DFT results

With phonons alone in PBEsol, at 300 K, with spin-orbit coupling, we obtain for LiMgIrAl in F-43m a ρph(300 K) with SOC of 6.79 μΩ·cm and an electron mean free path at room temperature including spin-orbit coupling of 15.5 nm. Calculations on cubic Hf2TcIr in Fm-3m, no. 225 with phonons alone in PBEsol, at 300 K, with spin-orbit coupling yield a ρph(300 K) with SOC of 8.49 μΩ·cm and an electron mean free path at room temperature including spin-orbit coupling of 46.5 nm.